Crystal & Space group & Case & lab value & Method & E$_{vac}$ − E$_{CBM}$ [eV] \\
\hline
rock-salt BaS & Fm-3m & (110) surface, 6.7 Å film & BaS (cubic, Fm-3m): electron affinity = 0.84 eV (800 K) & PBEsol & 2.3 \\
PtSnTe$_4$ & - & film with its surfaces parallel to the (110) planes, ~11 Å thick ({100} of the parent cubic lattice), outermost Pt replaced by Ti & - & PBEsol & 4.6 \\
GaS & - & sheet & - & PBE+D3(BJ) & 3.7 \\
TlInSe2 & I4/mcm & (101) surface, 5.1 Å film & - & HSE06 & 3.2 \\
PbSiO4 & Pmn21 & (100) surface, 6.0 Å film & - & HSE06@PBE & 7.1 \\
CuPt-ordered GaAs$_{0.5}$Sb$_{0.5}$ (11$\bar{2}$0) & R3m, #160 & 6.4 Å thin film & - & r²SCAN & 4.6 \\
rock-salt AgCl & Fm-3m & (110) surface, 9.6 Å film & AgCl (Fm-3m): electron affinity = 3 eV & PBE & 4.5 \\
ordered InP$_{0.8}$As$_{0.2}$ (100) & Imm2, #44 & 8.5 Å thin film & - & PBE & 4.0 \\